Simulation summary

CaCsSiTe3 [P-31m, trigonal] by r2SCAN+rVV10 → formation energy -1.09 eV/atom
half-Heusler CoNbSb by r2SCAN → formation energy -0.20 eV/atom
ordered Mg0.5Zn0.5As [Pca21, orthorhombic] by r2SCAN+rVV10 → formation energy -0.37 eV/atom
Ti4CuAu3 [Pmm2] by r2SCAN → formation energy -0.38 eV/atom
SnGeTe2 [Pmc21] by r2SCAN+rVV10 → formation energy -0.13 eV/atom
MnP-type NiSi [Pnma, orthorhombic] by PBEsol → formation energy -0.59 eV/atom; vs expt.: formation enthalpy = -20.5 kcal/mol, or -0.444 eV/atom (298 K, listed as formation energy)
Al3Rb6H4F11 [P4/mmm, tetragonal] by r2SCAN → formation energy -2.65 eV/atom
Ti10Si3B17 [Cmcm] by r2SCAN → formation energy -0.99 eV/atom
BaLaTh2Sb3Te [P4/mmm] by r2SCAN → formation energy -1.36 eV/atom
NbTaSrBaO7 [Cm, monoclinic] by r2SCAN → formation energy -3.26 eV/atom
Zr6SiBr8Cl4 [P-1, triclinic] by r2SCAN → formation energy -1.58 eV/atom
Na2SnS6H6 [R-3, rhombohedral] by r2SCAN+rVV10 → formation energy -0.50 eV/atom